{"formula": "MgCd2SSe2", "sg": "Cmc21", "case": "(010) surface, 7.3 Å film", "xc": "DFT-HSE06", "EA [eV]": 3.75}
{"formula": "In2Ga2BAs5", "sg": "R3m", "case": "(11-20) face, 8.0 Å film", "xc": "DFT (LDA)", "IP [eV]": 4.94}
{"formula": "orthorhombic LaYO3", "xc": "MACE-MPA-0 (machine-learned potential)", "volume [Å³/atom]": 15.5}
{"formula": "diamond cubic Si", "sg": "Fd-3m", "case": "Br substituting for Si, 1 in 54", "xc": "AM05", "theoretical gap between the highest occupied and lowest unoccupied levels [eV]": 0.000}
{"formula": "Nb2CuCS2", "sg": "P3m1", "case": "Ta substituting for Nb (3-fold site), 1 in 8", "xc": "HISS", "density of states within about 0.4 eV of the Fermi energy [states/eV per atom]": 0.188}
{"formula": "Sr3PbO4", "sg": "Pm-3m", "xc": "DFT-PBEsol", "relative permittivity εr (electronic contribution, averaged over directions)": 6.121, "orientationally averaged refractive index in the long-wavelength limit": 2.474, "optical anisotropy Δn (ne − no)": 0.000}
{"formula": "Cs2LiFeCl6", "case": "slab model of the (110) surface, about 14 Å thick, with I for the outermost Cl", "xc": "HISS", "magnetic moment per atom [μ_B/atom]": 0.47}
{"formula": "Cu2CdSiSe3Te", "sg": "Cm", "xc": "rev-vdW-DF2", "remark": "doubtful: the gap is so narrow that the bands may be inverted", "harmonic average of the effective mass of holes over crystal directions [m_e]": 0.186}
{"formula": "KNa2Au3P2", "sg": "R-3m", "case": "neutral P vacancy, 32-atom cell, from the pure elements", "xc": "DFT-HSE06", "remark": "doubtful: it includes the strain energy of another functional's geometry", "E_form [eV]": 2.12}
{"formula": "RbLiO", "sg": "Pnma", "case": "(010) surface, 8.7 Å film", "xc": "DFT-HSE06", "IP [eV]": 3.38}
{"formula": "Sr2SiO4", "sg": "Fddd", "xc": "DFT-PBEsol", "volume [Å³/atom]": 14.9}
{"formula": "La2TiRh4Si3", "sg": "C222", "case": "substitutional Pb on the Si site (4-fold site), 1 in 9", "xc": "r2SCAN+SOC", "remark": "doubtful: it includes the strain energy of another functional's geometry", "substitution energy [eV]": 1.43}